Within DD-PBE0 on HSE06 geometries, the H interstitial neighboring an O interstitial in monoclinic HfO₂ in P2₁/c, No. 14 (charge 0, spin 1/2, about C1 symmetry, nucleus: Hf with 8 O at 2.04 to 2.30 Å, 2.18 Å from the atom with the most spin) (remark: this charge is never the stable one; the isotropic part lacks core polarization) is found to have an isotropic hyperfine coupling constant of ¹⁷⁷Hf of -23.4 MHz and a ¹⁷⁷Hf dipolar HFC A_dip (A∥ = A_iso + 2A_dip) of -0.90 MHz.